DFT results

compound & space group & case & theory & remark & result \\
\hline
clean Mo(110) & - & band of the antisymmetric deformation of CH3 bonded to Mo and Si (mixed with the umbrella of CH3 bonded to Mo and Si; the lower in wavenumber of 2 such; one mode per cell) at the reacting site before the step Cl* + SiMe3* → SiMe3Cl (earlier: SiMe3Cl dissociates at its bond to Cl), 1.1 nm² cell & r2SCAN+rVV10 & - & proportion of the band due to the named motion 78 % \\
SiO2 on Si0.5Ge0.5(001) strained to Si & - & Si atom (bonded to 1 O at 1.66 Å, 1 Ge at 2.32 Å and 2 Si at 2.32 to 2.61 Å; 1.4 Å from the defect's centre; 0.9 Å into the Si0.5Ge0.5 from the interface) at an O vacancy (charge 0; 0.4 Å into the Si0.5Ge0.5 from the interface) in a stack & r2SCAN ΔSCF on HSE06 geometries & atoms' shifts narrowly missed their lab check; one small model of the interface; the alloy is an ordered stand-in; the frozen core made Si's shifts 12% too large in test molecules & Si 2p binding energy shift with respect to the same atom without the defect -0.62 eV \\
bare anatase TiO$_{2}$(001) surface & - & etch step CH3F(g) → CH3 (on 1 O) + F (on 1 Ti), with the surface's Ti-O parted (CH3F breaking its C-F bond), 1.28 nm² cell & HSE06-D3(BJ)//r2SCAN+rVV10 & not checked against measurements; a higher saddle may lie on the way; the saddle covers only a later part of the step; the saddle covers only part of the step; the surface is metastable, as it has a lower form & reverse activation energy 3.29 eV \\
a-InZnO (In:Zn = 1:5) & - & O atom (bonded to 1 In and 3 Zn; to 4 Zn without the defect; 2.52 Å from the defect) at interstitial H (charge -1; as H on metal; nearest metals Zn at 1.7 Å, Zn at 1.7 Å, Zn at 1.9 Å, Zn at 3.1 Å and Zn at 3.2 Å) & DFT (r2SCAN) & not checked against measurements; a learned potential made the glass; usually not the lowest form at this charge; without the cell's charged background, about 0.2 eV higher per unit of positive charge; with the core hole its sign may differ & initial-state O 1s core-level shift (CLS) from the mean O binding energy in the defect-free film 0.45 eV; initial-state chemical shift of the O 1s XPS binding energy from the same atom's defect-free value 0.37 eV \\
P transport along the Σ5 (001) twist grain boundary in fcc Ir & - & - & RPBE & the same calculation in r2SCAN missed its lab check & total activation energy for diffusion along [310] 1.81 eV; total activation energy for diffusion along [$\bar{1}$30] 1.80 eV; activation energy difference relative to bulk diffusion, along the easiest direction -0.26 eV; segregation-corrected activation energy difference, Q$_{gb}$ + E$_{seg}$ − Q$_{bulk}$ (easiest direction) -1.70 eV \\
hydroxyl-terminated bixbyite In$_{2}$O$_{3}$(111) with 3.4 bridging OH groups per square nanometer & - & surface In atom (bonded to 5 O, and to N of the adsorbate; 1.6 Å below the adsorbate-free surface's top heavy atom) beside the adsorbed product of the step O-H* + ZrCp(NMe2)3 → O-Zr(C5H5)(NMe2)2* + HNMe2, coverage 0.56 per nm² & r2SCAN ΔSCF on r2SCAN+rVV10 geometries & its lab check passed, but had no case like this; its calibration, in a metal, may not carry over; the product may have lower forms & In 3d5/2 core ionization energy (relative to the vacuum level of the surface with no adsorbate, calibrated using one experimental peak) 448.45 eV \\
CH2OH adsorbed on Rh(111) precovered with 1.3 acac per nm² & - & 1.57 nm² cell, acac: acetylacetonate & rev-vdW-DF2 & - & net QTAIM charge on the adsorbate -0.07 e; ΔΦ (after minus before adsorption) -0.20 eV; maximum harmonic vibrational wavenumber of the adsorbate 3464 cm-1 \\
amorphous Ga-Zn oxide (Ga:Zn = 1:1) & - & O atom (bonded to 2 Ga and 1 Zn; 2.77 Å from the defect) at an O vacancy holding two H (charge 0; as two H on metals; the missing O was bonded to 2 Ga and 1 Zn; nearest metals Ga at 1.8 Å, Zn at 2.0 Å, Zn at 3.0 Å, Zn at 3.1 Å and Ga at 3.2 Å) & LAK on r2SCAN geometries & such values missed their lab check; a learned potential made the glass; includes a lasting rearrangement of the glass & ¹⁷O NMR quadrupolar coupling parameter C_Q 4.71 MHz \\
CoCl$_{2}$(10$\bar{1}$4) with an extra CoCl$_{2}$ formula unit & - & reaction Co* + Cl* + HCOOH(g) → Co(HCOO)* + HCl(g) at the added Co atom (originally bonded to 4 Cl), 1.49 nm² cell & rev-vdW-DF2//r2SCAN+rVV10 & not checked against measurements; its electronic state is in doubt & reaction energy of ligand uptake -0.12 eV \\
initially bare rutile SnO2(110), after replacing 1.6 O per nm² by S & - & 1.29 nm² cell & r2SCAN+rVV10 & sensitive to the slab's thickness & valence-band maximum (VBM) of the upper half-slab on the absolute vacuum scale -7.14 eV; E$_{CBM}$ − E$_{vac}$ for the slab's top half -6.44 eV \\
GaP (F-43m) with Ge on 6.25% of the Ga sites (1.5×10²¹ cm⁻³) & - & periodic array of neutral dopants, at the undoped r2SCAN lattice, no spin-orbit coupling & DFT (r2SCAN) & the same calculation in HSE06 missed its lab check; the mass is rough, as the band is strongly mixed; the sampled k-points may miss some valleys & optical (conductivity) effective mass of electrons 0.433 m_e; bare plasma energy 2.22 eV \\
ZrO$_{2}$($\bar{1}$11) (monoclinic, clean surface) & - & N atom (bonded to 2 C and Ta, and to Zr of the surface; one of 2 alike) of intact adsorbed Ta(NMe2)5, coverage 0.75 per nm² & HSE06 ΔSCF on r2SCAN+rVV10 geometries & not checked against measurements; partly dissociated, with a bond stretched by over 18% & N 1s core-level shift referenced to N with 2 C neighbours and one Ta neighbour in Ta(NMe2)5 vapour, averaged over 5 such atoms -0.22 eV \\
one Sr adatom on free-standing 1L 1H-MoS$_{2}$ with one substitutional Nb (Nb_Mo) & - & - & RPBE on r2SCAN+rVV10 geometries & not checked against measurements & ΔE‡ for passage through the sheet, relative to the landing site 9.62 eV \\
wurtzite GaN & P63mc & As on N's site next to Mg on Ga's site, charge 0, spin 1/2, about C3v symmetry, nucleus: Ga with 4 N at 1.94 to 1.95 Å, 4.64 Å from the atom with the most spin, mean of 6 alike & r2SCAN on HSE06 geometries & - & ⁶⁹Ga quadrupole coupling constant 2.53 MHz; ∫(ρ↑ − ρ↓) dV over the atom's Voronoi cell 0.001 electrons \\
MgZn7Se8 & F-43m & Au on Mg's site, an ordered alloy & DD-RSH-CAM & this method missed its lab check & most positive thermodynamically stable charge state 1 e; lowest value of q among the stable charge states -1 e \\
magnesium monoxide (MgO) & - & boron-scandium pair (B$_{\mathrm{Mg}}$–Sc$_{\mathrm{Mg}}$), charge +1, spin 1/2, about Cs symmetry, nucleus: O with 6 Mg at 2.09 to 2.12 Å, 2.99 Å from the atom with the most spin & r2SCAN on HSE06 geometries & in a test radical the isotropic part was over 25% off the all-electron value & a$_{iso}$(¹⁷O) -8.29 MHz; ¹⁷O dipolar hyperfine coupling T (A∥ = a$_{iso}$ + 2T) -0.35 MHz \\
TaN & P-62m & interstitial P, P takes a site of N and pushes that atom out, under 1 bar each of PH3 and H2, if no compound forms & r2SCAN+rVV10 on rescaled r2SCAN geometries & not checked against measurements; the small cell strains the interstitial, raising its energy & log10 of the equilibrium concentration of dissolved P in atoms per host atom at 100 °C -62.0; log10 of the equilibrium concentration of dissolved P in atoms per host atom at 400 °C -34.1; log10 of the equilibrium concentration of dissolved P in atoms per host atom at 800 °C -21.0 \\
cubic copper (Cu) & #225 & cleavage along a (111) plane doped with In at Cu sites, 6.03 In per nm² or 1 per 3 primitive cells of the plane, neutral cell, cut between atomic planes 2.06 Å apart, with In on the relaxed surface after cleaving & DFT (r2SCAN) & - & partial charge on indium from Bader analysis 0.37 e; minimum In-Cu distance 2.61 Å; height of indium relative to the outermost substrate atom 0.65 Å \\
aqueous conversion of [TaO(HPO4)(OH)3(H2O)]²⁻ (distorted octahedral, singlet, ligand bound by 1 phosphoryl O, protonated at phosphoryl O) to [TaO(HPO4)(OH)3]²⁻ (octahedral, singlet, ligand bound by 2 phosphoryl O, protonated at phosphoryl O) & - & balanced by liquid water; ligand, in any protonation state: phosphate & ωB97M-V/SMD//B3LYP-D4 with no outer waters & not checked against measurements & standard ΔG at 25 °C 5.3 kJ mol⁻¹ \\
Ti_4 supported on β-Si$_{3}$N$_{4}$ (10$\bar{1}$0) with 4.5 NH$_{2}$ per nm² and 4.5 NH per nm² & - & lowest form found, unreacted with the surface & HSE06+D3(BJ)//r2SCAN+rVV10 & the same calculation in r2SCAN+rVV10 missed its lab check; rests on an intact structure that is metastable against reacting with the surface & average energy per atom needed to remove all atoms of the cluster from the surface to vacuum as free atoms 2.57 eV; energy required to break up into separate 2- and 2-atom clusters on the surface 2.68 eV \\
additional C adatom on Ru(0001) already carrying 3.9 C atoms/nm² & - & 1.02 nm² cell & rev-vdW-DF2 & the layer rearranges into a higher form than its reference, and a lower one may exist; the search may have missed a lower arrangement of the layer & shortest C-Ru distance (adsorbate C, surface Ru) 1.88 Å \\
the reaction CH3CHCHC* → CH2CHCHC* + H* on Mo/Si-terminated tetragonal MoSi2(110) & - & - & RPBE//rev-vdW-DF2 & not checked against measurements & reaction energy with each species adsorbed separately 0.65 eV \\
a-In–Ga–Zn–O with cation ratio In:Ga:Zn = 10:1:1 & - & In atom (with a share of the trapped electrons; neighbours O at 2.11, 2.15, 2.15 and 2.17 Å; nearest metal In at 2.99 Å; 1.99 Å from the defect) at an O vacancy holding one H (charge -1; as H on metal; the missing O was bonded to 4 In; nearest metals In at 2.0 Å, In at 2.0 Å, In at 2.5 Å, In at 2.5 Å and Zn at 3.4 Å) & r2SCAN ΔSCF & not checked against measurements; a learned potential made the glass; it may ionize in a larger cell; metals trap two of the electrons, and in HSE06 such forms are almost never as stable as charge +1; without the cell's charged background, about 0.2 eV higher per unit of positive charge & In 3d XPS binding energy shift vs. the mean over In atoms in the defect-free film -0.58 eV \\
α-cristobalite SiO2(101) with 4.9 single silanols per nm² & - & band of the bend of OH bonded to Si (the 3rd highest in wavenumber of 3 such; one mode per cell) at the reacting site before the step Ge-O-H* + Hf(NMe2)4 → Ge-O-Hf(NMe2)3* + HNMe2 (earlier: GeCl4 binds at O-H and loses Cl as HCl, then H2O replaces the grafted group's Cl with OH, releasing HCl (three times)), 1.6 nm² cell & r2SCAN+rVV10 & - & proportion of the band due to the named motion 61 % \\